DFT-r2SCAN predicts that tetragonal TaMoO₅ (P4/nmm, no. 129) has a ΔHf of -2.52 eV/atom.
DFT-HSE06 gives orthorhombic AlB₄P₅ (Imm2, no. 44) (remark: doubtful: it includes the strain energy of another functional's geometry) a ΔHf of -0.38 eV/atom.
DFT-HSE06 gives cubic ScHfIn₄ (F4̄3m, no. 216) (remark: doubtful: it includes the strain energy of another functional's geometry) a ΔHf of -0.08 eV/atom.
DFT-PBEsol gives rhombohedral Ge₄S₂SeTe (R3m, no. 160) (remark: doubtful: it relaxed to a cell whose proportions differ from the given one's by over 8%) a ΔHf of -0.20 eV/atom.
SevenNet-l3i5 (machine-learned potential) gives cubic MgHfNi₄ (F4̄3m, no. 216) a ΔHf of -0.44 eV/atom.
r2SCAN+rVV10 gives hexagonal CaPdO₃ (P6₃mc, no. 186) a ΔHf of -1.55 eV/atom.
DFT-r2SCAN gives rhombohedral Cd₄Zn₃S₆Se (R3m, no. 160) a ΔHf of -0.82 eV/atom.
LAK gives tetragonal ZrNi₂Sb₂ (I4/mmm, no. 139) a ΔHf of -0.13 eV/atom.
DFT-PBEsol gives monoclinic CoGe₂ (C2/m, no. 12) a ΔHf of -0.20 eV/atom.
AM05 gives tetragonal MnFe₃Te₄ (P4̄2m, no. 111) (remark: doubtful: it includes the strain energy of another functional's geometry) a ΔHf of 0.10 eV/atom.
MS1 predicts that rhombohedral C₆H₁₂N₃OP (R3m, no. 160) (remark: doubtful: it includes the strain energy of another functional's geometry) has a ΔHf of -0.23 eV/atom.
PET-OMat-S (machine-learned potential) predicts that orthorhombic TaPtSi (Pnma, no. 62) has a ΔHf of -0.74 eV/atom.
DFT-HSE06 gives BaCaO2 (P4/mmm) a ΔHf of -2.58 eV/atom.
r2SCAN+rVV10 predicts that orthorhombic CrGeO₃ (Pmma, no. 51) (ferromagnetic) has a ΔHf of -1.84 eV/atom.
r2SCAN+D3(BJ) gives orthorhombic CsMg₂Zn₂As₃ (Pmmm, no. 47) (remark: doubtful: it includes the strain energy of another functional's geometry) a ΔHf of -0.63 eV/atom.
DFT-r2SCAN gives cubic Ti₂MoRh (Pm3̄m, no. 221) a ΔHf of -0.55 eV/atom.
DFT-r2SCAN predicts that tetragonal Nb₇Si (I4/mmm, no. 139) has a ΔHf of -0.10 eV/atom.
DFT-r2SCAN predicts that trigonal HgZrF₆ (P3̄1c, no. 163) has a ΔHf of -3.09 eV/atom.
DFT (LDA) gives GaBiSe2 (R-3m) a ΔHf of -0.36 eV/atom.
optPBE-vdW gives cubic Sc₃In (Pm3̄m, no. 221) a ΔHf of -0.27 eV/atom.
In experiments on Fe3Si (Fm-3m), the formation enthalpy is -94.1 kJ/mol (298 K). MS1 gives cubic Fe₃Si (Fm3̄m, no. 225) (ferromagnetic) a ΔHf of -0.26 eV/atom.
DFT-r2SCAN predicts that hexagonal Hf₃GeC₂ (P6₃/mmc, no. 194) has a ΔHf of -1.05 eV/atom.
SevenNet-l3i5 (machine-learned potential) gives orthorhombic Zn₃Cu₂O₅ (Immm, no. 71) a ΔHf of -0.75 eV/atom.
MACE-MPA-0 (machine-learned potential) predicts that YLu2NbO7 (Cmcm) has a ΔHf of -3.48 eV/atom.
BEEF-vdW predicts that Au2CdGeS4 (Amm2) has a ΔHf of -0.15 eV/atom.
DFT-HSE06 gives hexagonal CS₂ (P6₃/mmc, no. 194) (remark: doubtful: it includes the strain energy of another functional's geometry) a ΔHf of 2.01 eV/atom.
WC predicts that trigonal Ag₂Ni (P3̄m1, no. 164) has a ΔHf of 0.21 eV/atom.
SG4 gives rhombohedral AuMg₅Ga₄ (R3̄m, no. 166) (remark: doubtful: it includes the strain energy of another functional's geometry) a ΔHf of -0.16 eV/atom.
DFT (LDA) predicts that ScInAl2N4 (P3m1) (remark: doubtful: it includes the strain energy of another functional's geometry) has a ΔHf of -1.30 eV/atom.
DFT-PBEsol predicts that orthorhombic Ti₅Co₆Ni (Immm, no. 71) has a ΔHf of -0.41 eV/atom.
DFT-r2SCAN predicts that cubic ordered Ta₀.₇₅Nb₀.₂₅Al₃ (Im3̄m, no. 229) has a ΔHf of -0.23 eV/atom.
SevenNet-0 (machine-learned potential) predicts that tetragonal CaAs₂O₄ (I4/mmm, no. 139) has a ΔHf of -1.59 eV/atom.